Simulation summary

When a Ga atom (bonded to 4 O; 3.08 Å from the defect) at an O vacancy (charge +2; the missing O was bonded to 2 In, 1 Ga and 1 Zn; nearest metals Ga at 2.1 Å, In at 2.2 Å, In at 2.7 Å, Zn at 2.9 Å and Ga at 3.1 Å) in low-density a-InGaZnO4 (ρ = 4.75 g/cm³) is calculated with LAK on r²SCAN geometries (remark: such values missed their lab check; a learned potential made the glass; includes a lasting rearrangement of the glass), the gallium-71 quadrupolar coupling C_Q is 22.6 MHz.